Simulation summary

Compound  Space group  Theory  Remark  Specific surface energy [J m-2]
Sc₂ZrTe₄(001)  #12  r2SCAN+rVV10  -  0.37
Ba₃SbBO₃(10-12)  #194  r2SCAN+rVV10  -  0.79
Na₂MnGeO₄(011)  #7  r2SCAN+U  may be polar  0.80
CaGa₂Sb₂O₇(0001)  #155  r2SCAN  -  0.74
Li₂ZrTeO₆(01-12)  #146  r2SCAN  may be polar  1.44
W₂Mo₃Si₃(100)  #72  r2SCAN  -  2.64
Cs₂TeS₂(101)  #36  r2SCAN+rVV10  -  0.33
Hf₂Cd(105)  #139  r2SCAN  -  1.72